Computed values

Calculations on C4H10NO5P (No. 2) with r2SCAN+rVV10 yield an O 2p PDOS per atom integrated over occupied states of 4.7, a centroid of the occupied O 2p PDOS (E_VBM = 0) of -2.86 eV, a N 2p PDOS per atom integrated over occupied states of 4.1 and a centroid of the occupied N 2p PDOS (E_VBM = 0) of -4.40 eV.

With r2SCAN+rVV10, we obtain for Tl3In4GaI8 (No. 166) a Ga 4s PDOS per atom integrated over occupied states of 2.0, a centroid of the occupied Ga 4s PDOS (E_VBM = 0) of -4.23 eV, a Ga 4p PDOS per atom integrated over occupied states of 1.0, an I 5p PDOS per atom integrated over occupied states of 5.2 and a centroid of the occupied I 5p PDOS (E_VBM = 0) of -2.56 eV.